Calculated properties

Calculations on Cu4Pt3 (No. 12) with EAM (force field) (remark: without LO-TO splitting) yield a top optical phonon of 241 cm-1. Calculations on a Ta_Y center (site 1 of 3) in AgY5 (No. 123) (on 1 of 20 sublattice sites) with r2SCAN+SOC yield a density of states within about 0.4 eV of the Fermi level of 1.296 states/eV per atom. With r2SCAN meta-GGA, we obtain for the AgAuNi2Sn4(010) surface (No. 12) (10.2 Å slab) a density of states within about 0.2 eV of the Fermi level of 0.562 states/eV per atom. With DFT (PBEsol), we obtain for a neutral v_Se center (site 1 of 5) in a sheet of ordered VSnS1.5Se2.5 (36-atom supercell, referenced to the pure elements) a defect formation energy of 0.9 eV. With PET-OMAD-S (machine-learned potential), we obtain for Zn substituting for Ga in Sc4PdAu2Ga (R-3m) (1 in 4) a substitution energy of 0.4 eV. With r2SCAN+rVV10, we obtain for a neutral H interstitial in Sn2Te3 (R-3m) (35-atom cell) a density of states within about 0.4 eV of the Fermi level of 0.461 states/eV per atom. With r2SCAN meta-GGA, we obtain for Ti substituting for W (14-fold site) in W (Pm-3n) (3.12% Ti) a density of states within about 0.4 eV of the Fermi level of 0.413 states/eV per atom. Calculations on InNi3 (No. 194) with DFT (PBEsol) yield a volume of 13 Å³/atom. With r2SCAN meta-GGA, we obtain for Pd substituting for Co in TiCo (Pm-3m) (1 in 16) a density of states within about 0.4 eV of the Fermi level of 0.711 states/eV per atom, a spin polarisation near the Fermi level of 53.41 % and a largest spin moment on one atom of 1.334 μB. With SevenNet-0 (machine-learned potential), we obtain for S substituting for I (site 2 of 2) in beta-BiI (C2/m) (1 in 12) (remark: doubtful: it includes the strain energy of another functional's geometry) a substitution energy of 0.6 eV. Calculations on the FePt2Ta(100) surface (No. 139) (7.7 Å slab) with HSE06 hybrid DFT (remark: doubtful: it includes the strain energy of another functional's geometry) yield a surface energy of 2.7 J/m2. With Stillinger-Weber (force field), we obtain for ordered Cd0.6Hg0.4Se0.2Te0.8 (No. 160) (remark: without LO-TO splitting) a top optical phonon of 234 cm-1. Calculations on the AlIr2Mg2(010) surface (No. 71) (8.3 Å slab) with DFT (PBEsol) yield a work function of 4.1 eV. With PET-OMat-S (machine-learned potential), we obtain for ordered PtIn0.5Ga1.5 (No. 224) a bulk modulus of 82 GPa. With HSE06 hybrid DFT, we obtain for the IORb3(11-20) surface (No. 194) (15.4 Å slab) a theoretical band gap of 1.6 eV. With DFT-LDA, we obtain for Cu substituting for Zn in TiAu3Zn2 (P4/mmm) (1 in 8) a density of states within about 0.4 eV of the Fermi level of 0.614 states/eV per atom, a spin polarisation near the Fermi level of 1.74 %, a net spin moment of the cell of 2.291 μB and a largest spin moment on one atom of 0.425 μB.